LDA gives the (111) AuCu3-type Ga3Lu surface (7.2 Å film) (remark: doubtful) a density of states within about 0.2 eV of the Fermi energy of 0.519 states/eV per atom.

GGA-PBE predicts that the (10-10) Co2FeSi6 surface (P-3m1) (6.5 Å film) (remark: doubtful) has a density of states within about 0.2 eV of the Fermi energy of 0.533 states/eV per atom.

GGA-PBE gives the (11-20) Al3NiPt surface (P3m1) (8.3 Å film) a density of states within about 0.2 eV of the Fermi energy of 0.382 states/eV per atom.

GGA-PBEsol gives a slab cut parallel to the (111) plane of Pt (about 12 Å thick, with Cu for the outermost Pt) a density of states within about 0.2 eV of the Fermi energy of 1.144 states/eV per atom.

GGA-PBEsol gives the (110) AlCo2Fe surface (P4/mmm) (6.1 Å film) a density of states within about 0.2 eV of the Fermi energy of 0.796 states/eV per atom, a spin polarisation of the electronic states near the Fermi level of -46.76 % and a largest on-site spin moment of 2.918 μ_B.

GGA-PBEsol gives the (001) lacunar spinel GaS8V4 surface (F-43m) (9.6 Å film) a density of states within about 0.2 eV of the Fermi energy of 0.540 states/eV per atom, a spin polarisation of the electronic states near the Fermi level of 4.77 % and a largest on-site spin moment of 0.961 μ_B.

GGA-PBEsol predicts that the (001) surface of ZrAgGe (I4/mmm) (14.3 Å film) has a density of states within about 0.2 eV of the Fermi energy of 0.478 states/eV per atom.

LDA gives L12 Ir3Sc (Pm-3m) a density of states within about 0.2 eV of the Fermi energy of 1.012 states/eV per atom and an average band velocity magnitude at EF of 4.082 10⁵ m/s.

r²SCAN predicts that the (010) Si2TaY surface (Pmc21) (10.6 Å film) has a density of states within about 0.2 eV of the Fermi energy of 0.548 states/eV per atom.

GGA-PBEsol predicts that the (001) rock salt CNb surface (Fm-3m) (9.0 Å film) has a density of states within about 0.2 eV of the Fermi energy of 0.393 states/eV per atom.

GGA-PBE gives the (110) rock salt InN surface (Fm-3m) (11.5 Å film) a density of states within about 0.2 eV of the Fermi energy of 0.170 states/eV per atom.

r²SCAN gives PtSi2Ti (Pmn21) a density of states within about 0.2 eV of the Fermi energy of 0.311 states/eV per atom.

GGA-PBE predicts that the (11-20) FePd surface (R-3m) (8.0 Å film) has a density of states within about 0.2 eV of the Fermi energy of 0.829 states/eV per atom, a spin polarisation of the electronic states near the Fermi level of -66.61 % and a largest on-site spin moment of 2.985 μ_B.

rSCAN gives a 2D slab of MoReSe4 (Cm) (2 layers) a density of states within about 0.2 eV of the Fermi energy of 0.411 states/eV per atom.

r2SCAN+D3(BJ) gives AgInSn (P3m1) a density of states within about 0.2 eV of the Fermi energy of 0.360 states/eV per atom and an average band velocity magnitude at EF of 10.68 10⁵ m/s.

GGA-PBE gives the (100) surface of YTiSi (P4/nmm) (10.1 Å film) a density of states within about 0.2 eV of the Fermi energy of 0.927 states/eV per atom, a spin polarisation of the electronic states near the Fermi level of -1.59 % and a largest on-site spin moment of 0.400 μ_B.

GGA-PBEsol gives the (001) MnP-type PdSi surface (15.2 Å film) a density of states within about 0.2 eV of the Fermi energy of 0.374 states/eV per atom.

LDA predicts that BaNi2PAs (I4mm) has a density of states within about 0.2 eV of the Fermi energy of 0.749 states/eV per atom.

LDA predicts that a (001) slab of lautite (AsCuS) (Pnma) (10.7 Å film) has a density of states within about 0.2 eV of the Fermi energy of 0.427 states/eV per atom.

RPBE gives the (100) Hf3N6Nb2Ti surface (C2/m) (6.7 Å film) a density of states within about 0.2 eV of the Fermi energy of 0.356 states/eV per atom.

GGA-PBE predicts that the (010) surface of TiMo2 (P21/m) (8.8 Å film) has a density of states within about 0.2 eV of the Fermi energy of 1.078 states/eV per atom.

GGA-PBE predicts that the (010) C54 Si2Ti surface (8.2 Å film) has a density of states within about 0.2 eV of the Fermi energy of 0.518 states/eV per atom.

LDA predicts that GeSiZr2 (P21/m) has a density of states within about 0.2 eV of the Fermi energy of 0.262 states/eV per atom.

GGA-PBE predicts that the (010) GePt2Si surface (Pmc21) (6.1 Å film) has a density of states within about 0.2 eV of the Fermi energy of 0.544 states/eV per atom.

WC predicts that the (001) surface of Nb (Im-3m) (9.8 Å film) has a density of states within about 0.2 eV of the Fermi energy of 1.027 states/eV per atom.

WC predicts that rock-salt TiN (Fm-3m) has a density of states within about 0.2 eV of the Fermi energy of 0.423 states/eV per atom and an average band velocity magnitude at EF of 7.058 10⁵ m/s.

GGA-PBE predicts that a slab cut parallel to the (10-10) plane of CGaTa2 (about 8 Å thick (on the ordered crystal's own axes), with Mg for the outermost Ga) has a density of states within about 0.2 eV of the Fermi energy of 0.565 states/eV per atom.

GGA-PBEsol gives the (110) surface of L10 TiGa (P4/mmm) (15.7 Å film) a density of states within about 0.2 eV of the Fermi energy of 0.869 states/eV per atom.

revPBE+D3(BJ) predicts that GaSbSe2Te (R3m) has a density of states within about 0.2 eV of the Fermi energy of 0.149 states/eV per atom.

LDA predicts that a 2D slab of 1T-S2Ta (2 layers) has a density of states within about 0.2 eV of the Fermi energy of 0.493 states/eV per atom.

GGA-PBEsol predicts that the (010) surface of WMoSi4 (Cmmm) (7.8 Å film) has a density of states within about 0.2 eV of the Fermi energy of 0.506 states/eV per atom.

LDA gives the (110) CdMgScSr surface (P4mm) (10.4 Å film) a density of states within about 0.2 eV of the Fermi energy of 0.940 states/eV per atom.